Calculated properties

PBEsol on r2SCAN+rVV10 geometries predicts that a free-standing (-111) film of 6 cation layers cut from monoclinic (P21/c) Hf0.5Zr0.5O2 (Hf and Zr in alternate planes, with 2 H2O taken up on each face, doped with 2 N for O and 1 O vacancy per 44 Å² cell, dopants in the second cation layer at the face with the higher vacuum level before doping) (remark: not checked against measurements; sensitive to the arrangement of H) has a change on doping in the vacuum-level step (face with the higher vacuum level before doping minus face with the lower vacuum level before doping) of 0.19 eV. r²SCAN predicts that (Ba,W)-codoped HfO2 in the non-polar Pbcn phase, with Ba on 6.25% and W on 6.25% of cation sites (stress-free, one quasi-random Hf28Ba2W2O64 cell) (remark: not checked against measurements) has a shortest edge of the pseudocubic cell of 4.958 Å, a middle edge of the pseudocubic cell of 5.225 Å and a longest edge of the pseudocubic cell of 5.750 Å. r2SCAN+rVV10 predicts that vacancy-compensated, anion-doped Pca2₁ Hf0.5Zr0.5O2 with C on 3.12% of anion sites and 3.12% of O sites empty (stress-free, one quasi-random Hf16Zr16C2O60 cell) has an effective coordination number of Hf of 6.6, a mean bond length of Hf of 2.131 Å, an effective coordination number of Zr of 6.6, a mean bond length of Zr of 2.150 Å, an effective coordination number of C of 3.9 and a mean bond length of C of 2.167 Å. rev-vdW-DF2 gives HI adsorbed on Mo(321) precovered with 5.4 I per nm² (1.11 nm² cell) a net Bader charge on the adsorbate of -0.02 e, a work function change on adsorption of 0.05 eV and a highest harmonic wavenumber of the adsorbate of 2105 cm-1. r2SCAN ΔSCF on r2SCAN+rVV10 geometries predicts that a surface Si atom (bonded to Si and 2 Ge, and to O of the adsorbate; 0.6 Å below the adsorbate-free surface's top heavy atom) beside reacted AlMe2(OiPr) (split into C4H10AlO (on Ge and Si) and CH3 (on Si)) on bare Si0.5Ge0.5(100), with buckled dimers (p(2×2)) (coverage 0.82 per nm²) (remark: its lab check passed, but had no case like this; one random arrangement of the alloy; other products may be lower) has a core-level Si 2p3/2 binding energy (from the vacuum level of the adsorbate-free surface, calibrated to one measured line) of 105.11 eV, a core-level Si 2p3/2 binding-energy shift (relative to the substrate's own line) of 0.90 eV, an initial-state part of the Si 2p3/2 shift (relative to the substrate's own line) of 0.75 eV and a final-state (screening) part of the Si 2p3/2 shift (relative to the substrate's own line) of 0.15 eV. r2SCAN+rVV10 gives a gain peak (mostly the antisymmetric C-H stretch of CH3 bonded to Si) in the infrared difference spectrum (after less before, reacting groups only, field normal to the surface, 20 cm-1 line width) of the step SiMe2(NMe2)2 → SiMe2(NMe2)* + NMe2* on bare m-HfO2(-111) (1.3 nm² cell) (remark: not checked against measurements; the product may have lower forms) an infrared intensity gained (per cell, as that of one line of the same height) of 9.1 km/mol. HSE06 predicts that an In dangling bond (back-bonded to two P and one O) near the Al2O3/In-terminated InP(001) interface (0.4 Å into the InP from interface 2, the lower cation-terminated (001) face of InP against Al2O3, total charge +1, reaction: In-H + H on an anion → bare In + H2) (remark: one path at one site in one model; the atom ends bonded to another, not bare; not checked against measurements) has a reverse barrier of 0.33 eV and a reaction energy (final less initial state) of 0.42 eV. r²SCAN predicts that an O atom (bonded to 2 Ga and 2 Zn; 3.92 Å from the defect) at an O vacancy holding one H (charge -1; as H on metal; the missing O was bonded to 4 Zn; nearest metals Zn at 1.7 Å, Zn at 2.0 Å, Zn at 2.3 Å, Zn at 2.7 Å and Zn at 3.3 Å) in amorphous Ga-Zn oxide (Ga:Zn = 1:2) (remark: not checked against measurements; a learned potential made the glass; it may ionize in a larger cell; metals trap two of the electrons, and in HSE06 such forms are almost never as stable as charge +1; includes a lasting rearrangement of the glass; without the cell's charged background, about 0.2 eV higher per unit of positive charge; with the core hole its sign may differ) has an initial-state O 1s binding-energy shift (relative to its element's mean in the defect-free film) of 0.15 eV and an initial-state O 1s binding-energy shift (relative to the same atom without the defect) of -0.05 eV.